When orthorhombic InGaPAs (Pmm2) is calculated with DD-RSH-CAM, the theoretical smallest direct gap is 1.057 eV. When BaTeF6 (C2/m) is calculated with DFT-PBEsol, the compression modulus is 16 GPa. When trigonal TlCdInI$_6$ (P312) is calculated with DFT (r2SCAN), the theoretical energy band gap is 1.7 eV. When In2GaAl3P6 (P-4m2) is calculated with DFT (r2SCAN), the lowest zone-center optical phonon frequency (negative if imaginary) is 58.76 1/cm, the mean phonon thermal conductivity κ$_{ph}$ at a temperature of 300 K is 30.61 W m-1 K-1, the in-plane (⊥ c) lattice thermal conductivity at 300 K is 36.45 W m-1 K-1, the c-axis lattice thermal conductivity at 300 K is 18.93 W m-1 K-1 and the directionally averaged lattice thermal conductivity at 300 K without isotope scattering is 30.85 W m-1 K-1.